Calculations on CdAlSbS (R3m) with r²SCAN yield a hole conductivity effective mass (directional harmonic mean) of 0.227 m₀.

Calculations on CaMnCl₆ (calcium manganese chloride) (R-3, rhombohedral) with WC yield a hole conductivity effective mass (directional harmonic mean) of 3.182 m₀ and a maximum local spin moment of 2.764 μB.